1. amorphous In-Ga mixed oxide with a molar In-to-Ga ratio of 2:1, O atom (bonded to 2 In and 2 Ga; 2.63 Å from the defect) at an O vacancy holding one H (charge -1; as H on metal; the missing O was bonded to 2 In and 1 Ga; nearest metals Ga at 1.8 Å, In at 2.0 Å, In at 2.4 Å, In at 3.4 Å and In at 3.5 Å): LAK on r²SCAN geometries (remark: such values missed their lab check; a learned potential made the glass; it may ionize in a larger cell; metals trap two of the electrons, and in HSE06 such forms are almost never as stable as charge +1; includes a lasting rearrangement of the glass) NQCC C_Q for ¹⁷O 1.83 MHz
2. amorphous In-Zn mixed oxide with a molar In-to-Zn ratio of 1:5, O atom (bonded to 1 In and 2 Zn; to 2 In and 2 Zn without the defect; 2.03 Å from the defect) at an O vacancy (charge +2; the missing O was bonded to 2 In and 2 Zn; nearest metals In at 2.4 Å, In at 2.5 Å, Zn at 2.6 Å, Zn at 2.6 Å and Zn at 3.4 Å): HSE06 on r²SCAN geometries (remark: such values missed their lab check; a learned potential made the glass) NQCC C_Q for ¹⁷O -3.27 MHz
3. amorphous Ga-Zn oxide (Ga:Zn = 2:1), O atom (bonded to 2 Ga and 2 Zn at 1.93 to 2.08 Å), defect-free, quenched sample 8: r²SCAN with semicore states (remark: such values missed their lab check; a learned potential made the glass) NQCC C_Q for ¹⁷O 2.53 MHz
4. amorphous indium gallium zinc oxide with an atomic ratio of In:Ga:Zn = 5:1:6, O atom (bonded to 3 In and 1 Zn; 2.64 Å from the defect) at interstitial H (charge +1; as a hydroxyl; nearest metals Zn at 2.4 Å, Ga at 2.6 Å, Zn at 2.6 Å, Zn at 2.7 Å and In at 2.8 Å): HSE06 on r²SCAN geometries (remark: such values missed their lab check; a learned potential made the glass) NQCC C_Q for ¹⁷O 4.26 MHz
5. amorphous-phase InGaZnO4, O atom (bonded to 1 In and 2 Ga; 2.75 Å from the defect) at an O vacancy (charge +2; the missing O was bonded to 1 In, 1 Ga and 2 Zn; nearest metals Zn at 1.9 Å, Ga at 2.0 Å, Zn at 2.4 Å, In at 2.5 Å and Ga at 3.2 Å): DFT (r2SCAN) (remark: such values missed their lab check; a learned potential made the glass) NQCC C_Q for ¹⁷O 5.41 MHz, EFG asymmetry parameter η 0.15
6. amorphous indium gallium zinc oxide with an atomic ratio of In:Ga:Zn = 3:1:1, O atom (bonded to 3 In and 1 Ga; 2.73 Å from the defect) (the lower in coupling of 2 such) at an O vacancy (charge +2; the missing O was bonded to 4 In; nearest metals In at 2.2 Å, In at 2.6 Å, In at 2.7 Å, In at 3.1 Å and In at 3.6 Å): LAK on r²SCAN geometries (remark: such values missed their lab check; a learned potential made the glass) NQCC C_Q for ¹⁷O -2.59 MHz
7. amorphous indium gallium zinc oxide with an atomic ratio of In:Ga:Zn = 1:2:1, O atom (neighbours Ga at 1.83 Å (which has 5 O), Ga at 1.89 Å (5 O), Zn at 1.98 Å (4 O); 2.36 Å from the defect) at an O vacancy with one H 2.3 Å away (charge -1; as H on metal; the missing O was bonded to 1 In, 2 Ga and 1 Zn; the metals nearest to the vacant site are Ga at 1.6 Å, In at 1.7 Å, Ga at 2.5 Å, Zn at 2.6 Å and In at 3.7 Å): HSE06 on r²SCAN geometries (remark: such values missed their lab check; a learned potential made the glass; metals trap two of the electrons, and in HSE06 such forms are almost never as stable as charge +1) NQCC C_Q for ¹⁷O 4.70 MHz, EFG asymmetry parameter η 0.37
8. amorphous In-Zn mixed oxide with a molar In-to-Zn ratio of 2:1, O atom (bonded to 3 In and 1 Zn; 3.88 Å from the defect) at interstitial H (charge +1; as a hydroxyl; nearest metals Zn at 2.3 Å, In at 2.6 Å, In at 2.7 Å, In at 2.7 Å and In at 2.8 Å): LAK on r²SCAN geometries (remark: such values missed their lab check; a learned potential made the glass; the structure isn't a minimum in HSE06) NQCC C_Q for ¹⁷O -2.23 MHz
9. amorphous Ga-Zn oxide (Ga:Zn = 1:2), O atom (bonded to 1 Ga and 3 Zn; 2.95 Å from the defect) at an O vacancy holding two H (charge +2; as one H on metal and a hydroxyl; the missing O was bonded to 1 Ga and 3 Zn; nearest metals Ga at 1.7 Å, Zn at 2.3 Å, Zn at 2.8 Å, Zn at 3.0 Å and Zn at 3.4 Å): DFT (r2SCAN) (remark: such values missed their lab check; a learned potential made the glass) NQCC C_Q for ¹⁷O -3.85 MHz, EFG asymmetry parameter η 0.59
10. amorphous In-Ga-Zn oxide (In:Ga:Zn = 10:1:1), O atom (bonded to 2 In and 2 Zn; 2.64 Å from the defect) at an O vacancy (charge +2; the missing O was bonded to 2 In and 1 Zn; nearest metals Zn at 1.9 Å, In at 2.2 Å, In at 2.3 Å, In at 3.2 Å and In at 3.5 Å): LAK on r²SCAN geometries (remark: such values missed their lab check; a learned potential made the glass) NQCC C_Q for ¹⁷O 3.08 MHz
11. amorphous Ga-Zn mixed oxide with a molar Ga-to-Zn ratio of 1:1, O atom (bonded to 1 Ga and 2 Zn; 3.05 Å from the defect) at interstitial H (charge -1; as H on metal; nearest metals Zn at 1.6 Å, Zn at 1.8 Å, Ga at 3.1 Å, Ga at 3.1 Å and Zn at 3.3 Å): LAK on r²SCAN geometries (remark: such values missed their lab check; a learned potential made the glass; usually not the lowest form at this charge) NQCC C_Q for ¹⁷O 5.00 MHz
12. amorphous indium gallium zinc oxide with an atomic ratio of In:Ga:Zn = 1:3:6, O atom (bonded to 1 In, 1 Ga and 1 Zn at 1.82 to 2.06 Å) (the 3rd highest in coupling of 3 such), defect-free, quenched sample 7: LAK on r²SCAN geometries (remark: such values missed their lab check; a learned potential made the glass) NQCC C_Q for ¹⁷O 4.58 MHz
13. amorphous In-Ga-Zn oxide (In:Ga:Zn = 2:1:3), O atom (bonded to 3 In and 1 Zn; 3.15 Å from the defect) at an O vacancy (charge 0; the missing O was bonded to 2 In and 1 Zn; nearest metals In at 2.0 Å, Zn at 2.3 Å, In at 2.6 Å, Zn at 2.6 Å and In at 3.0 Å): DFT (r2SCAN) (remark: such values missed their lab check; a learned potential made the glass; it may ionize in a larger cell) NQCC C_Q for ¹⁷O 2.91 MHz, EFG asymmetry parameter η 0.61
14. amorphous In-Zn mixed oxide with a molar In-to-Zn ratio of 5:1, O atom (bonded to 4 In; 2.61 Å from the defect) at interstitial H (charge +1; as a hydroxyl; nearest metals Zn at 2.4 Å, In at 2.6 Å, Zn at 2.7 Å, In at 2.7 Å and In at 2.8 Å): HSE06 on r²SCAN geometries (remark: such values missed their lab check; a learned potential made the glass) NQCC C_Q for ¹⁷O 3.80 MHz
15. amorphous indium gallium zinc oxide with an atomic ratio of In:Ga:Zn = 3:2:1, O atom (bonded to 1 In and 2 Ga; 3.70 Å from the defect) at interstitial H (charge -1; as H on metal; nearest metals In at 1.8 Å, Ga at 2.0 Å, Zn at 2.0 Å, Ga at 2.8 Å and Ga at 3.1 Å): DFT (r2SCAN) (remark: such values missed their lab check; a learned potential made the glass; usually not the lowest form at this charge) NQCC C_Q for ¹⁷O 4.26 MHz, EFG asymmetry parameter η 0.63
16. amorphous In-Ga mixed oxide with a molar In-to-Ga ratio of 1:5, O atom (bonded to 3 Ga; 2.82 Å from the defect) at an O vacancy (charge +2; the missing O was bonded to 1 In and 2 Ga; nearest metals In at 1.9 Å, Ga at 2.0 Å, Ga at 2.6 Å, Ga at 2.7 Å and In at 3.3 Å): HSE06 on r²SCAN geometries (remark: such values missed their lab check; a learned potential made the glass; includes a lasting rearrangement of the glass) NQCC C_Q for ¹⁷O 5.48 MHz
17. amorphous Ga-Zn oxide (Ga:Zn = 5:1), O atom (bonded to 2 Ga and 1 Zn; 2.78 Å from the defect) at an O vacancy with one H 2.2 Å away (charge -1; as H on metal; the missing O was bonded to 2 Ga and 1 Zn; the metals nearest to the vacant site are Ga at 1.4 Å, Ga at 1.6 Å, Zn at 2.4 Å, Ga at 2.7 Å and Zn at 3.1 Å): HSE06 on r²SCAN geometries (remark: such values missed their lab check; a learned potential made the glass; metals trap two of the electrons) NQCC C_Q for ¹⁷O 6.05 MHz
18. amorphous indium gallium zinc oxide with an atomic ratio of In:Ga:Zn = 1:4:1, O atom (bonded to 2 In and 1 Ga; to 2 In and 2 Ga without the defect; 2.75 Å from the defect) at an O vacancy holding two H (charge 0; as two H on metals; the missing O was bonded to 3 Ga; nearest metals Ga at 2.1 Å, Ga at 2.3 Å, Ga at 2.9 Å, Zn at 3.0 Å and Ga at 3.2 Å): DFT (r2SCAN) (remark: such values missed their lab check; a learned potential made the glass; includes a lasting rearrangement of the glass) NQCC C_Q for ¹⁷O 5.02 MHz, EFG asymmetry parameter η 0.33
19. amorphous In-Zn mixed oxide with a molar In-to-Zn ratio of 1:2, O atom (bonded to 1 In and 3 Zn; 2.63 Å from the defect) at an O vacancy holding one H (charge -1; as H on metal; the missing O was bonded to 1 In and 3 Zn; nearest metals Zn at 1.9 Å, Zn at 2.1 Å, In at 2.3 Å, Zn at 2.4 Å and Zn at 2.8 Å): HSE06 on r²SCAN geometries (remark: such values missed their lab check; a learned potential made the glass; it may ionize in a larger cell; metals trap two of the electrons, and in HSE06 such forms are almost never as stable as charge +1; the sign means little, as η is near 1) NQCC C_Q for ¹⁷O -1.82 MHz
20. amorphous indium gallium zinc oxide with an atomic ratio of In:Ga:Zn = 1:1:2, O atom (bonded to 1 In, 1 Ga and 1 Zn; 3.04 Å from the defect) at interstitial H (charge -1; as H on metal; nearest metals Zn at 1.7 Å, In at 2.0 Å, In at 2.8 Å, Zn at 3.1 Å and Ga at 3.4 Å): HSE06 on r²SCAN geometries (remark: such values missed their lab check; a learned potential made the glass; usually not the lowest form at this charge) NQCC C_Q for ¹⁷O 4.59 MHz
21. amorphous indium gallium zinc oxide with an atomic ratio of In:Ga:Zn = 2:3:1, O atom (bonded to 3 Ga and 1 Zn; to 1 In and 3 Ga without the defect; 3.01 Å from the defect) at interstitial H (charge -1; as a hydroxyl; nearest metals Ga at 2.3 Å, Ga at 2.4 Å, In at 2.7 Å, In at 2.8 Å and In at 3.0 Å): HSE06 on r²SCAN geometries (remark: such values missed their lab check; a learned potential made the glass; metals trap two of the electrons, and in HSE06 such forms are almost never as stable as charge +1; includes a lasting rearrangement of the glass) NQCC C_Q for ¹⁷O 2.13 MHz
22. amorphous Ga-Zn oxide (Ga:Zn = 1:5), O atom (bonded to 3 Zn; to 4 Zn without the defect; 2.69 Å from the defect) at an O vacancy (charge +2; the missing O was bonded to 4 Zn; nearest metals Zn at 1.9 Å, Zn at 2.0 Å, Zn at 2.3 Å, Zn at 2.4 Å and Ga at 2.9 Å): DFT (r2SCAN) (remark: such values missed their lab check; a learned potential made the glass) NQCC C_Q for ¹⁷O 2.89 MHz, EFG asymmetry parameter η 0.24
23. amorphous In-Ga mixed oxide with a molar In-to-Ga ratio of 1:2, O atom (bonded to 2 In and 2 Ga; 3.89 Å from the defect) at interstitial H (charge -1; as H on metal; nearest metals In at 1.9 Å, In at 2.0 Å, Ga at 3.2 Å, Ga at 3.2 Å and In at 3.5 Å): DFT (r2SCAN) (remark: such values missed their lab check; a learned potential made the glass; usually not the lowest form at this charge; includes a lasting rearrangement of the glass) NQCC C_Q for ¹⁷O -2.88 MHz, EFG asymmetry parameter η 0.61
24. amorphous indium gallium zinc oxide with an atomic ratio of In:Ga:Zn = 1:3:2, O atom (bonded to 1 In, 1 Ga and 2 Zn; 3.02 Å from the defect) at interstitial H (charge +1; as a hydroxyl; nearest metals Ga at 2.4 Å, Ga at 2.5 Å, Ga at 2.5 Å, Zn at 2.6 Å and In at 3.1 Å): LAK on r²SCAN geometries (remark: such values missed their lab check; a learned potential made the glass) NQCC C_Q for ¹⁷O 2.09 MHz
25. amorphous indium gallium zinc oxide with an atomic ratio of In:Ga:Zn = 2:1:2, O atom (bonded to 1 In, 1 Ga and 2 Zn at 1.83 to 2.32 Å), defect-free, quenched sample 7: LAK on r²SCAN geometries (remark: such values missed their lab check; a learned potential made the glass) NQCC C_Q for ¹⁷O -3.61 MHz
26. amorphous-phase Ga2O3, O atom (bonded to 3 Ga; 2.09 Å from the defect) at an O vacancy holding one H (charge -1; as H on metal; the missing O was bonded to 3 Ga; nearest metals Ga at 1.4 Å, Ga at 1.7 Å, Ga at 2.1 Å, Ga at 3.1 Å and Ga at 3.5 Å): DFT (r2SCAN) (remark: such values missed their lab check; a learned potential made the glass; metals trap two of the electrons) NQCC C_Q for ¹⁷O 4.55 MHz, EFG asymmetry parameter η 0.88
27. amorphous In-Ga mixed oxide with a molar In-to-Ga ratio of 3:1, O atom (bonded to 3 In; 3.24 Å from the defect) at an O vacancy holding one H (charge +1; as H on metal; the missing O was bonded to 3 In and 1 Ga; nearest metals In at 2.1 Å, In at 2.1 Å, Ga at 2.4 Å, In at 2.6 Å and In at 3.6 Å): HSE06 on r²SCAN geometries (remark: such values missed their lab check; a learned potential made the glass) NQCC C_Q for ¹⁷O 5.26 MHz
28. amorphous indium gallium zinc oxide with an atomic ratio of In:Ga:Zn = 4:1:1, O atom (bonded to 2 In and 2 Ga at 1.83 to 2.45 Å), defect-free, quenched sample 6: r²SCAN with semicore states (remark: such values missed their lab check; a learned potential made the glass) NQCC C_Q for ¹⁷O -3.58 MHz